First-principles data

intermetallic BaPt4In (space group F-43m, no. 216), neutral interstitial He, 24-atom supercell, referenced to the pure elements by HSE06 (remark: doubtful: it includes the strain energy of another functional's geometry) => defect formation energy 2.71 eV
FePd2Zn, (110) film, about 8 Å thick by HSE06 => theoretical bandgap 0.00 eV
CaMg2S3 (space group Immm) by r²SCAN => theoretical minimum direct band gap 3.850 eV
As1 Ga2 In2 Sb3 (space group Pm, no. 6), neutral As self-interstitial, 32-site supercell by HSE06 => theoretical widest band gap in the vicinity of the Fermi level 0.384 eV, theoretical E_LUMO − E_HOMO 0.384 eV, M_tot per cell 1 μ_B, max. atomic spin moment ms 0.186 μ_B
Hf2ZrN (space group Cmmm), B substituting for N, 1 in 9 by N12 => average DOS within approximately ±0.4 eV of the Fermi level 0.608 states/eV per atom
intermetallic Co3Cu4(11-20) (space group R3m, no. 160), 3.7 Å thick film by r²SCAN+rVV10 => average DOS within approximately ±0.2 eV of the Fermi level 0.462 states/eV per atom, max. atomic spin moment ms 2.093 μ_B
Ag2 Cu1 P1 S4 (space group I-4, no. 82), Ge-on-P substitution, site fraction 1/4 by r²SCAN => theoretical widest band gap in the vicinity of the Fermi level 1.537 eV, theoretical E_LUMO − E_HOMO 0.000 eV
WRu2Ga (space group P4/mmm) by HSE06 (remark: doubtful: it includes the strain energy of another functional's geometry) => heat of formation -0.29 eV/atom